[DFT (PBEsol)] Al2CuRu (P4/mmm, #123), superlattice, 3/3 stacking: density of states within about 0.4 eV of the Fermi energy = 0.440 states/eV per atom
[DFT (PBEsol)] Cu5In (P-62m, #189): density of states within about 0.4 eV of the Fermi energy = 0.296 states/eV per atom
[MS-PBEl] TaNbAl6 (P4/mmm), 1 + 1 superlattice: density of states within about 0.4 eV of the Fermi energy = 0.171 states/eV per atom
[vdW-DF2] AlFeLa2O6 (R-3m, #166), superlattice, 2/2 stacking: density of states within about 0.4 eV of the Fermi energy = 0.339 states/eV per atom, spin polarisation in the vicinity of the Fermi level = -50.58 %, largest local spin magnetic moment μ_spin = 2.333 Bohr magnetons
[DFT (PBEsol)] PbRh10Sn (Cmmm, #65), superlattice, 1/1 stacking: density of states within about 0.4 eV of the Fermi energy = 1.228 states/eV per atom
[r²SCAN-L] SnV (P6/mmm, #191): density of states within about 0.4 eV of the Fermi energy = 0.762 states/eV per atom
[HSE06 hybrid DFT] Ga2Nb2TaW (P4mm, #99), superlattice, 1/1 stacking: density of states within about 0.4 eV of the Fermi energy = 0.449 states/eV per atom
[DFT-LDA] Al2CIrNi4Ru (P4/mmm, #123), superlattice, 2/2 stacking: density of states within about 0.4 eV of the Fermi energy = 0.653 states/eV per atom